r²SCAN+rVV10 run on CaNi2P2O8 (R-3), Na substituting for Ca, 1 in 4 finished: calculated widest gap in the density of states around EF = 2.987 eV, calculated HOMO-LUMO energy gap ΔEHL = 0.000 eV
WC run on Co2GaGe2 (P-3m1) (remark: doubtful: it includes the strain energy of another functional's geometry) finished: ΔHf = -0.3 eV/atom
HSE run on Y5PdIn4 (P4/mmm), (110) slab, 7.4 Å thin film finished: electron work function = 3.6 eV
AM05 run on Heusler ZrAu2In (Fm-3m) finished: electronic density of states near the Fermi level (within about 0.4 eV) = 0.363 states/eV per atom
r²SCAN run on LaSnO (P4/nmm), (100) slab, 8.1 Å thin film finished: electronic density of states near the Fermi level (within about 0.2 eV) = 0.210 states/eV per atom
r²SCAN run on NaInTiF6 (P312), neutral O at an interstitial site, supercell of 27 atoms finished: largest displacement of a host atom = 1.606 angstrom
SCAN+rVV10 run on ordered Hf0.5Ti0.5B2 (I-4m2), (100) slab, 4.8 Å thin film finished: electron work function = 4.9 eV
GGA-PBEsol run on ordered Cd0.4Hg0.6S0.4Te0.6 (R3m), (11-20) slab, 8.8 Å thin film finished: electron affinity = 4.3 eV
r²SCAN run on BaZn2Bi2 (I4/mmm) finished: cell length a = 5.079 angstrom, length of lattice vector c = 11.01 angstrom, D_calc = 8.025 g/cm3, average nearest-neighbor distance = 2.910 angstrom, shortest interatomic distance = 2.438 angstrom
GGA-PBEsol run on Ti4Cu2O (Fd-3m), In substituting for Cu, 1 in 8 finished: substitution energy E_sub = 0.7 eV
TM run on Mg4Ag3Sn (R-3m), neutral missing Sn atom, supercell of 32 atoms finished: electronic density of states near the Fermi level (within about 0.4 eV) = 0.309 states/eV per atom
MACE-MPA-0 (machine-learned potential) run on Ni2AgTe3 (P-3m1), neutral missing Ag atom, 36-atom cell, chemical potentials of the pure elements finished: energy of formation = 0.1 eV
HSE06+D3 run on SnWMoS6 (Cm), 2D form, layer count 1 finished: valence band maximum below the vacuum level = 6.2 eV
r²SCAN run on Nb4VGe3 (I4/mcm), (101) surface, 11.2 Å film finished: average nearest-neighbor distance = 2.601 angstrom, slab thickness between the outermost nuclei = 9.747 angstrom, shortest interatomic distance = 2.429 angstrom
WC run on Y3Se2S2 (C2/m), (001) slab, 20.4 Å thin film (remark: doubtful: it includes the strain energy of another functional's geometry) finished: surface energy per unit area = 0.5 J/m²
GGA-PBEsol run on MnAl6 (Cmcm) finished: electronic density of states near the Fermi level (within about 0.4 eV) = 0.337 states/eV per atom